ScAl2SiNO [R-3m] by MACE-MPA-0 (machine-learned potential) (remark: doubtful: it relaxed to a cell whose proportions differ from the given one's by over 8%) → lowest optical phonon frequency at Γ (imaginary shown as negative) 73.37 cm-1